rhombohedral Th4C3N [R-3m] / r²SCAN / enthalpy of formation: -0.76 eV/atom
orthorhombic In5Pd4Ir [Cmmm] / r²SCAN / bulk elastic modulus: 144 GPa
triclinic Mo3Ni2O11 (001) [P-1] / r²SCAN+U+rVV10 / surface energy: 0.45 J m⁻²
rhombohedral WHfC2 (10-14) [R-3m] / r²SCAN / r2SCAN-calculated energy of nondissociative adsorption of CH4: -0.20 eV
orthorhombic CuNi2MnMg2 [Cmcm] / r²SCAN / rigidity modulus: 54 GPa / Young's modulus E: 140 GPa
triclinic copper germanate (CuGeO3) [P-1] / r²SCAN+U+rVV10 / rigidity modulus: 47 GPa / Young's modulus E: 122 GPa
orthorhombic NiCaSi [Pnma] / r²SCAN / ρ: 4.15 g/cm3
orthorhombic Th2YGeSi4 (010) [Cmcm] / RPBE (remark: on (010), next to Ge, Th and Y) / RPBE energy of N2 fragments coadsorbed on neighboring sites: -0.40 eV